First-principles data

We ran r²SCAN on an O atom (bonded to 1 In and 3 Zn; 2.82 Å from the defect) at an O vacancy holding one H (charge +1; as H on metal; the missing O was bonded to 2 In and 2 Zn; nearest metals Zn at 2.0 Å, Zn at 2.0 Å, In at 2.2 Å, In at 2.9 Å and Zn at 3.2 Å) in amorphous indium-zinc oxide (1:5 In:Zn) (remark: not checked against measurements; a learned potential made the glass; without the cell's charged background, about 0.2 eV higher per unit of positive charge; with the core hole its sign may differ) and found that its initial-state O 1s core-level shift (CLS) from the mean O binding energy in the defect-free film is 0.34 eV and its O 1s binding energy shift in the initial-state approximation, relative to the same atom without the defect is 0.07 eV.
When an O atom (bonded to 1 In and 2 Ga; 3.99 Å from the defect) (the lower in shift of 2 such) at an O vacancy holding two H (charge 0; as two H on metals; the missing O was bonded to 3 Ga; nearest metals Ga at 1.9 Å, Ga at 2.3 Å, Ga at 2.4 Å, Ga at 2.9 Å and Ga at 3.0 Å) in amorphous indium-gallium oxide (1:2 In:Ga) is calculated with r²SCAN (remark: not checked against measurements; a learned potential made the glass; with the core hole its sign may differ), the initial-state O 1s core-level shift (CLS) from the mean O binding energy in the defect-free film is 0.07 eV and the O 1s binding energy shift in the initial-state approximation, relative to the same atom without the defect is 0.04 eV.
We ran r²SCAN on an O atom (bonded to 2 Ga and 2 Zn; 2.92 Å from the defect) at an O vacancy (charge +2; the missing O was bonded to 2 Ga and 1 Zn; nearest metals Zn at 2.2 Å, Ga at 2.9 Å, Ga at 3.4 Å, Ga at 3.4 Å and Zn at 3.4 Å) in amorphous gallium-zinc oxide (2:1 Ga:Zn) (remark: not checked against measurements; a learned potential made the glass; includes a lasting rearrangement of the glass; without the cell's charged background, about 0.2 eV higher per unit of positive charge; with the core hole its sign may differ) and found that its initial-state O 1s core-level shift (CLS) from the mean O binding energy in the defect-free film is 1.27 eV and its O 1s binding energy shift in the initial-state approximation, relative to the same atom without the defect is 0.25 eV.
We ran r²SCAN on an O atom (bonded to 3 In; 2.96 Å from the defect) at an O vacancy (charge 0; the missing O was bonded to 3 In; nearest metals In at 1.6 Å, In at 1.9 Å, In at 2.1 Å, In at 3.6 Å and In at 3.6 Å) in amorphous indium-zinc oxide (5:1 In:Zn) (remark: not checked against measurements; a learned potential made the glass; with the core hole its sign may differ) and found that its initial-state O 1s core-level shift (CLS) from the mean O binding energy in the defect-free film is -0.58 eV and its O 1s binding energy shift in the initial-state approximation, relative to the same atom without the defect is 0.17 eV.
When an O atom (bonded to 1 In and 3 Zn; 3.58 Å from the defect) at interstitial H (charge +1; as a hydroxyl; nearest metals Zn at 2.4 Å, Zn at 2.5 Å, Zn at 2.6 Å, Ga at 2.9 Å and Zn at 3.2 Å) in a-In–Ga–Zn–O with cation ratio In:Ga:Zn = 2:1:3 is calculated with r²SCAN (remark: not checked against measurements; a learned potential made the glass; includes a lasting rearrangement of the glass; without the cell's charged background, about 0.2 eV higher per unit of positive charge; with the core hole its sign may differ), the initial-state O 1s core-level shift (CLS) from the mean O binding energy in the defect-free film is 0.34 eV and the O 1s binding energy shift in the initial-state approximation, relative to the same atom without the defect is -0.17 eV.
We ran r²SCAN on an O atom (bonded to 1 Ga and 2 Zn; 1.56 Å from the defect) at interstitial H (charge +1; as a hydroxyl; nearest metals Zn at 2.3 Å, Zn at 2.5 Å, Ga at 2.6 Å, Zn at 2.8 Å and Zn at 2.9 Å) in amorphous gallium-zinc oxide (1:2 Ga:Zn) (remark: not checked against measurements; a learned potential made the glass; without the cell's charged background, about 0.2 eV higher per unit of positive charge; with the core hole its sign may differ) and found that its initial-state O 1s core-level shift (CLS) from the mean O binding energy in the defect-free film is -0.03 eV and its O 1s binding energy shift in the initial-state approximation, relative to the same atom without the defect is 0.39 eV.
When an O atom (bonded to 1 In and 2 Ga; 2.45 Å from the defect) at an O vacancy (charge +2; the missing O was bonded to 1 In and 2 Ga; nearest metals Ga at 2.1 Å, Ga at 2.3 Å, In at 2.4 Å, Ga at 3.1 Å and Ga at 3.2 Å) in amorphous indium-gallium oxide (1:5 In:Ga) is calculated with r²SCAN (remark: not checked against measurements; a learned potential made the glass; includes a lasting rearrangement of the glass; without the cell's charged background, about 0.2 eV higher per unit of positive charge; with the core hole its sign may differ), the initial-state O 1s core-level shift (CLS) from the mean O binding energy in the defect-free film is 0.04 eV and the O 1s binding energy shift in the initial-state approximation, relative to the same atom without the defect is 0.22 eV.
We ran r²SCAN on an O atom (bonded to 3 In and 1 Ga; 3.51 Å from the defect) at interstitial H (charge -1; as a hydroxyl; nearest metals Zn at 2.5 Å, Ga at 2.5 Å, Ga at 2.6 Å, Zn at 2.9 Å and Ga at 3.1 Å) in a-In–Ga–Zn–O with cation ratio In:Ga:Zn = 1:2:1 (remark: not checked against measurements; a learned potential made the glass; it may ionize in a larger cell; metals trap two of the electrons, and in HSE06 such forms are almost never as stable as charge +1; includes a lasting rearrangement of the glass; without the cell's charged background, about 0.2 eV higher per unit of positive charge; with the core hole its sign may differ) and found that its initial-state O 1s core-level shift (CLS) from the mean O binding energy in the defect-free film is -0.19 eV and its O 1s binding energy shift in the initial-state approximation, relative to the same atom without the defect is -0.20 eV.
When an O atom (bonded to 3 In and 1 Zn; 2.82 Å from the defect) at an O vacancy (charge 0; the missing O was bonded to 3 In and 1 Zn; nearest metals In at 1.7 Å, Zn at 1.8 Å, In at 2.1 Å, In at 2.6 Å and Zn at 3.5 Å) in a-In–Ga–Zn–O with cation ratio In:Ga:Zn = 2:1:2 is calculated with r²SCAN (remark: not checked against measurements; a learned potential made the glass; with the core hole its sign may differ), the initial-state O 1s core-level shift (CLS) from the mean O binding energy in the defect-free film is 0.11 eV and the O 1s binding energy shift in the initial-state approximation, relative to the same atom without the defect is 0.46 eV.
We ran r²SCAN on an O atom (bonded to 3 In and 1 Zn; 2.66 Å from the defect) at interstitial H (charge -1; as a hydroxyl; nearest metals Zn at 2.5 Å, Zn at 2.8 Å, In at 2.8 Å, In at 2.8 Å and Zn at 2.8 Å) in a-In–Ga–Zn–O with cation ratio In:Ga:Zn = 5:1:3 (remark: not checked against measurements; a learned potential made the glass; it may ionize in a larger cell; metals trap two of the electrons, and in HSE06 such forms are almost never as stable as charge +1; includes a lasting rearrangement of the glass; without the cell's charged background, about 0.2 eV higher per unit of positive charge; with the core hole its sign may differ) and found that its initial-state O 1s core-level shift (CLS) from the mean O binding energy in the defect-free film is -0.30 eV and its O 1s binding energy shift in the initial-state approximation, relative to the same atom without the defect is 0.07 eV.
When an O atom (bonded to 2 In and 2 Zn; 2.79 Å from the defect) at an O vacancy with one H 2.6 Å away (charge -1; as H on metal; the missing O was bonded to 2 In and 1 Zn; the metals nearest to the vacant site are Zn at 1.7 Å, In at 1.7 Å, In at 1.9 Å, In at 3.2 Å and Zn at 3.7 Å) in amorphous In-Zn oxide (In:Zn = 1:2) is calculated with r²SCAN (remark: not checked against measurements; a learned potential made the glass; metals trap two of the electrons, and in HSE06 such forms are almost never as stable as charge +1; without the cell's charged background, about 0.2 eV higher per unit of positive charge; with the core hole its sign may differ), the initial-state O 1s core-level shift (CLS) from the mean O binding energy in the defect-free film is 0.24 eV and the O 1s binding energy shift in the initial-state approximation, relative to the same atom without the defect is 0.06 eV.
We ran r²SCAN on an O atom (bonded to 1 Ga and 2 Zn; 2.61 Å from the defect) at interstitial H (charge +1; as a hydroxyl; nearest metals Ga at 2.4 Å, Ga at 2.5 Å, Ga at 2.6 Å, Zn at 2.9 Å and Zn at 3.1 Å) in amorphous Ga-Zn oxide (Ga:Zn = 1:1) (remark: not checked against measurements; a learned potential made the glass; includes a lasting rearrangement of the glass; without the cell's charged background, about 0.2 eV higher per unit of positive charge; with the core hole its sign may differ) and found that its initial-state O 1s core-level shift (CLS) from the mean O binding energy in the defect-free film is -0.46 eV and its O 1s binding energy shift in the initial-state approximation, relative to the same atom without the defect is -0.07 eV.